interstitial O at the Σ3 (112)[1-10] symmetric tilt grain boundary in L12 Al3Sc, 0.61 solute atoms per nm² | GGA-PBEsol (remark: not checked against measurements) | segregation energy at the most favorable site relative to the corresponding bulk Al₃Sc site, negative if segregating -1.11 eV